First-principles data

## Cu_Si substitutional defect at the (101) twin boundary in MnP-type NiSi, Si substitutional site, 2.6 Å off the boundary plane, 1 solute/1.01 nm²
r²SCAN results
remark: not checked against measurements
segregation energy relative to a substitutional site in bulk NiSi (negative = favorable segregation): 0.35 eV